Computed values

[r2SCAN with HSE06 band edges] In₄Sc₂O₉ (space group P3̄c1, #165), O interstitial, in the growth limit that most favours this defect: formation energy with Fermi level at valence band top (charge +2) = 1.30 eV, formation energy with Fermi level at valence band top (charge +1) = 2.01 eV, formation energy with Fermi level at valence band top (charge 0) = 2.91 eV, formation energy with Fermi level at valence band top (charge -1) = 5.58 eV, formation energy with Fermi level at valence band top (charge -2) = 8.01 eV
[r2SCAN with HSE06 band edges] reidite (ZrSiO₄) (space group I4₁/a, #88), Ce replacing Zr, in the growth limit that most favours this defect: formation energy with Fermi level at valence band top (charge 0) = 0.74 eV, formation energy with Fermi level at valence band top (charge -1) = 4.45 eV
[r2SCAN with HSE06 band edges] YLa₃O₆ (space group Ia3̄, #206), Zr replacing Y, in the growth limit that most favours this defect (remark: further charges may be stable): formation energy with Fermi level at valence band top (charge +1) = -3.58 eV
[r2SCAN with HSE06 band edges] CuBaSF (space group P4/nmm, #129), S-on-F antisite defect, in the growth limit that most favours this defect (remark: further charges may be stable): formation energy with Fermi level at valence band top (charge 0) = 3.28 eV, formation energy with Fermi level at valence band top (charge -1) = 3.44 eV